Calculated properties

crystal; case; theory; remark; result
hydrogen-terminated silicon (100)-(2×1) with one hydrogen atom at each end of every dimer; "band of the antisymmetric C-H stretch of CH3 bonded to O (the lower in wavenumber of 2 such; 2 modes per cell) at the reacting site after the step Si-H* + Si(nPr)(OMe)3 → Si-Si(nPr)(OMe)2* + MeOH, 1.2 nm² cell"; r2SCAN+rVV10; the product may have lower forms; "harmonic vibrational frequency (intensity-weighted average) 3043 cm⁻¹; Morse-estimated fundamental ν01 2910 cm⁻¹; harmonic frequency with H replaced by D 2255 cm⁻¹"
α-quartz SiO2(10-10) with 7.6 vicinal silanols per nm²; "band of the bend of OH bonded to Si (mixed with the motion of the slab's own bonds; 10 modes per cell), 1.3 nm² cell"; rev-vdW-DF2; such values missed their lab check in r2SCAN+rVV10; harmonic vibrational frequency (intensity-weighted average) 1032 cm⁻¹